First-principles data

With HSE06, we obtain for the O-Hf pair ($\mathrm{O_{N}}$–$\mathrm{Hf_{Al}}$) in aluminum nitride (charge -1, spin 1/2, about Cs symmetry, nucleus: Al with 4 N at 1.86 to 1.90 Å, 3.32 Å from the atom with the most spin, mean of 2 alike) (remark: the isotropic part lacks core polarization) a ²⁷Al principal hyperfine constant A$_{ii}$ (smallest in magnitude) of 25.5 MHz, a ²⁷Al principal hyperfine constant A$_{ii}$ (middle in magnitude) of 25.8 MHz and a largest-magnitude principal value of the ²⁷Al hyperfine tensor of 30.3 MHz.